When Be₂CuGaS₄ [I4̄2m, #121] is calculated with PET-MAD-S 1.6 (machine-learned potential) (remark: without LO-TO splitting), the highest optical phonon frequency at Γ is 563 1/cm. When Cd₅S₂Se₃ [R3m, #160] ((0001) biaxial strain, ε = -1%) is calculated with PBEsol (remark: without LO-TO splitting), the highest optical phonon frequency at Γ is 290 1/cm. We ran r2SCAN+rVV10 on HfZrPtSe₆ [P3m1, #156] ((0001) biaxial strain, ε = +1%) (remark: without LO-TO splitting) and found that its highest optical phonon frequency at Γ is 261 1/cm. We ran r2SCAN on AgRhPbS4 [Imma] (remark: without LO-TO splitting) and found that its highest optical phonon frequency at Γ is 353 1/cm. We ran MACE-MPA-0 (machine-learned potential) on BaCoO2 [Cmcm] (remark: doubtful: it relaxed to a cell whose proportions differ from the given one's by over 8%; without LO-TO splitting) and found that its highest optical phonon frequency at Γ is 511 1/cm. We ran r2SCAN on Sc₂O₂Te [P3̄m1, #164] (remark: without LO-TO splitting) and found that its highest optical phonon frequency at Γ is 491 1/cm. We ran HSE06 on Mn₂CoSi [F4̄3m, #216] (same cell size and shape as Mn₂RuSi) (remark: without LO-TO splitting) and found that its highest optical phonon frequency at Γ is 277 1/cm. We ran PBEsol on HfVInN [P-3m1] (remark: without LO-TO splitting) and found that its highest optical phonon frequency at Γ is 632 1/cm. When MgCuZn₂ [P6₃/mmc, #194] is calculated with PET-MAD-S 1.6 (machine-learned potential) (remark: without LO-TO splitting), the highest optical phonon frequency at Γ is 289 1/cm. When Li2HgGeS2Se2 [C2] is calculated with PET-OMat-S+D3(BJ) (machine-learned potential) (remark: without LO-TO splitting), the highest optical phonon frequency at Γ is 422 1/cm. When Sr2CaO3 [P-3m1] (+1% biaxial strain in the (0001) plane) is calculated with rigid-ion Morse (force field) (remark: without LO-TO splitting), the highest optical phonon frequency at Γ is 498 1/cm. When SrCa₂Ga₄ [Immm, #71] ((001) biaxial strain, ε = +3.6%) is calculated with r2SCAN (remark: doubtful: the k-mesh, or the interpolation on it, may be too coarse; without LO-TO splitting), the highest optical phonon frequency at Γ is 203 1/cm.